DFT-HSE06 predicts that Bi15Zr16AsO56 (R-3m) has a computed band gap with SOC of 2.58 eV.
DFT-HSE06 predicts that Mo7 S16 Ti1 (#8) has a computed band gap with SOC of 0.00 eV.
HSEsol predicts that ScAl31Sb16P16 (C2) has a computed band gap with SOC of 1.65 eV, a mass per unit volume of 3.56 g/cc and a decomposition energy (negative if stable) of 60 meV per atom.
DFT-HSE06 gives ordered GaSb₀.₈₇₅P₀.₁₂₅ (#216) a computed band gap with SOC of 0.00 eV, a mass per unit volume of 5.39 g/cc and a decomposition energy (negative if stable) of 35 meV per atom.
DFT-HSE06 gives Bi1 O72 Ta15 Zn32 (#143) a computed band gap with SOC of 3.30 eV.
HSEsol gives Cd4 Mg12 S1 Te15 (#160) a computed band gap with SOC of 2.34 eV, a mass per unit volume of 4.28 g/cc and a decomposition energy (negative if stable) of 19 meV per atom.
DFT-HSE06 gives Sr7CaTa32O88 (P312) a computed band gap with SOC of 4.89 eV.
r2SCANh predicts that Mo8 O32 Sn1 Zr3 (#5) has a computed band gap with SOC of 3.99 eV, a mass per unit volume of 4.89 g/cc and a decomposition energy (negative if stable) of 19 meV per atom.